Simulation summary

Compound & System & Functional & Result \\
\hline
CF adsorbed on the Ru(0001) surface precovered with 3.9 × 10^14 O atoms/cm² & supercell area of 1.02 nm² & rev-vdW-DF2 & net Bader charge on the adsorbate -0.50 e; work function change on adsorption 0.26 eV; highest harmonic wavenumber of the adsorbate 1102 cm-1 \\
SiH3SiH2 adsorbed on Co/Si-terminated CoSi(100) precovered with 1.9 (EtCp) per nm² & 1.56 nm² cell & rev-vdW-DF2 & net Bader charge on the adsorbate -0.04 e; work function change on adsorption 0.14 eV; highest harmonic wavenumber of the adsorbate 2067 cm-1 \\
adsorbed cyclo-C(CH3)(O)CHCHCHCH on the (100) surface of rhodium & - & rev-vdW-DF2 & net Bader charge on the adsorbate -0.56 e; work function change on adsorption (one adsorbate per 1.16 nm²) -0.82 eV; highest harmonic wavenumber of the adsorbate 3063 cm-1 \\
RuH(PF3)4 on the mixed aluminum/ruthenium-terminated RuAl (110) surface & - & rev-vdW-DF2 & net Bader charge on the adsorbate -1.29 e; work function change on adsorption (one adsorbate per 1.77 nm²) 0.52 eV; highest harmonic wavenumber of the adsorbate 1061 cm-1 \\
adsorbed cyclo-C(CH2CO)CHCHCHCH on the (100) surface of iridium & - & rev-vdW-DF2 & net Bader charge on the adsorbate -0.43 e; work function change on adsorption (one adsorbate per 1.19 nm²) -1.05 eV; highest harmonic wavenumber of the adsorbate 3093 cm-1 \\
NH2NH on Mo(110) with 2.7 preadsorbed N(CH3)2 per nm² & supercell area of 1.12 nm² & rev-vdW-DF2 & net Bader charge on the adsorbate -0.54 e; work function change on adsorption -0.42 eV; highest harmonic wavenumber of the adsorbate 3323 cm-1 \\